HSE06 with spin–orbit coupling gives the InGaAs (In content 37.5%)–In$_{0.1875}$Al$_{0.1875}$Ga$_{0.625}$As heterointerface on a (001) GaAs substrate a barrier height for electrons going from In$_{0.375}$Ga$_{0.625}$As to In$_{0.1875}$Al$_{0.1875}$Ga$_{0.625}$As of 0.339 eV, a barrier height for holes going from In$_{0.375}$Ga$_{0.625}$As to In$_{0.1875}$Al$_{0.1875}$Ga$_{0.625}$As of 0.174 eV, a calculated band gap E$_g$ of In$_{0.375}$Ga$_{0.625}$As of 0.823 eV and a calculated band gap E$_g$ of In$_{0.1875}$Al$_{0.1875}$Ga$_{0.625}$As of 1.34 eV.

r2SCAN+rVV10 predicts that P42/mnm GeO2(100) on C2/c LuNbO4(010) has a separation work of 0.238 J/m², a shortest film–substrate distance of 2.66 angstrom and an interface dipole of -0.0418 eV.